DFT results

| Formula | Space group | Functional | Result | experiment |
|---|---|---|---|---|
| NaCa3Y4Ir16 | P-43m | r²SCAN | density 13.99 g/cm³; energy above competing phases -1 meV/atom; cohesive energy 6.38 eV/atom; states at Fermi level 0.87 per eV per atom | - |
| K3Co8Te8 | P4/mmm, #123 | r²SCAN | density 5.29 g/cm³; energy above competing phases 94 meV/atom; cohesive energy 3.37 eV/atom; states at Fermi level 0.31 per eV per atom | - |
| BePd2S3 | I-4m2, #119 | r²SCAN | density 5.07 g/cm³; energy above competing phases 18 meV/atom; cohesive energy 4.17 eV/atom | - |
| Ag2NiGa2Te5 | Cm, #8 | HSE06 | density 5.89 g/cm³; energy above competing phases 61 meV/atom | - |
| PbSc3Te6 | C2/m, #12 | r²SCAN | density 5.35 g/cm³; energy above competing phases 103 meV/atom; cohesive energy 3.92 eV/atom | - |
| Ti2PN | P6_3/mmc, #194 | r²SCAN | density 4.82 g/cm³; energy above competing phases 58 meV/atom; cohesive energy 5.95 eV/atom; states at Fermi level 0.21 per eV per atom | - |
| cubic Cu2O(SeO3) | - | r²SCAN+U | density 5.03 g/cm³; energy above competing phases 2 meV/atom | - |
| YFe3RhAs12 | P2/c, #13 | r²SCAN | density 7.23 g/cm³; energy above competing phases 23 meV/atom; cohesive energy 3.79 eV/atom | - |
| NiV2O6 | P2_1/c, #14 | r²SCAN+U | density 4.65 g/cm³; energy above competing phases 29 meV/atom | - |
| Mg2NbO2F3 | P2/m, #10 | r²SCAN | density 4.36 g/cm³; energy above competing phases 11 meV/atom; cohesive energy 5.62 eV/atom | - |
| Li2YScCO2 | R3m, #160 | r²SCAN | density 3.99 g/cm³; energy above competing phases 56 meV/atom; cohesive energy 5.48 eV/atom | - |
| Ba4Rh6O19 | I23, #197 | r²SCAN | density 5.96 g/cm³; energy above competing phases 27 meV/atom; cohesive energy 4.73 eV/atom; states at Fermi level 0.48 per eV per atom | - |
| Hf2Te | C2/m | r²SCAN | density 11.15 g/cm³; energy above competing phases 18 meV/atom; cohesive energy 5.56 eV/atom; states at Fermi level 0.59 per eV per atom | - |
| CsHo2Te3 | P-6m2 | r²SCAN | density 6.57 g/cm³; energy above competing phases 14 meV/atom; states at Fermi level 0.35 per eV per atom | - |
| BaCr2Si2O7 | Pnma, #62 | r²SCAN+U | density 4.16 g/cm³; energy above competing phases 30 meV/atom | - |
| CaLaTi2O5N | Pc, #7 | r²SCAN | density 5.19 g/cm³; energy above competing phases 16 meV/atom; cohesive energy 6.65 eV/atom | - |
| Na3BiSe3 | P2_13, #198 | r²SCAN | density 4.73 g/cm³; energy above competing phases 26 meV/atom; cohesive energy 2.88 eV/atom | - |
| TlSr2Sm2Ni2O9 | Fmm2, #42 | r²SCAN | density 7.52 g/cm³; energy above competing phases 8 meV/atom; states at Fermi level 0.08 per eV per atom | - |
| CaTa2N4 | C2/m | r²SCAN | density 8.03 g/cm³; energy above competing phases 45 meV/atom; cohesive energy 6.66 eV/atom | - |
| CoFe2S4 | Imma, #74 | r²SCAN | density 4.33 g/cm³; energy above competing phases 46 meV/atom; cohesive energy 4.20 eV/atom; states at Fermi level 0.45 per eV per atom | - |
| PrAu3In2 | P63/mmc | PBEsol | density 12.43 g/cm³; energy above competing phases -1 meV/atom; states at Fermi level 0.30 per eV per atom | - |
| CrP | P-6m2 | r²SCAN | density 5.69 g/cm³; energy above competing phases 185 meV/atom; cohesive energy 3.82 eV/atom; states at Fermi level 0.47 per eV per atom | CrP (Pnma): density 5.49 g/cm³ (X-ray) |
| PtSiS | Pbca | r²SCAN+rVV10 | density 8.60 g/cm³; energy above competing phases 31 meV/atom; cohesive energy 5.48 eV/atom | - |
| SmCu3Al4O12 | Im-3, #204 | r²SCAN+U | density 5.86 g/cm³; energy above competing phases 12 meV/atom | - |
| PaB4 | P4/mbm, #127 | r²SCAN | density 9.02 g/cm³; energy above competing phases -150 meV/atom; cohesive energy 6.87 eV/atom; states at Fermi level 0.47 per eV per atom | - |
| CaBeAsP | P21/m | r²SCAN | density 3.48 g/cm³; energy above competing phases 60 meV/atom; cohesive energy 3.84 eV/atom | - |
| Y5Ge3 | P6_3/mcm, #193 | r²SCAN | density 5.46 g/cm³; energy above competing phases -41 meV/atom; cohesive energy 4.96 eV/atom; states at Fermi level 0.49 per eV per atom | density 5.4 g/cm³ (hexagonal) |
| Mn2Ge | P6_3/mmc, #194 | r²SCAN | density 7.01 g/cm³; energy above competing phases 29 meV/atom; cohesive energy 3.60 eV/atom; states at Fermi level 0.41 per eV per atom | - |
| NbGe | Pnma, #62 | r²SCAN | density 7.66 g/cm³; energy above competing phases 273 meV/atom; cohesive energy 5.34 eV/atom; states at Fermi level 0.78 per eV per atom | - |
| Ca6Ti3Ta5N14 | R-3m | r²SCAN | density 7.62 g/cm³; energy above competing phases 38 meV/atom; cohesive energy 6.29 eV/atom; states at Fermi level 0.30 per eV per atom | - |
| AlGeSe3 | R-3 | r²SCAN+rVV10 | density 4.83 g/cm³; energy above competing phases 5 meV/atom; cohesive energy 3.81 eV/atom | - |
| Sn3P4 | P-43m | r²SCAN+rVV10 | density 4.58 g/cm³; energy above competing phases 90 meV/atom; cohesive energy 3.47 eV/atom | - |